First-principles data

With DFT-r2SCAN, we obtain for Ni impurity in hexagonal Pd2Si (space group #189) (element-rich limits at μ_i = μ_i(pure element) or where a vacancy formation energy reaches zero, other compounds neglected) (remark: this method missed its lab check) an activation energy for Pd-vacancy-mediated diffusion at equilibrium under Pd-rich conditions, referenced to the most stable site of 3.07 eV and an equilibrium E_a for Pd-vacancy-assisted diffusion from the ground-state site, Si-rich of 1.62 eV.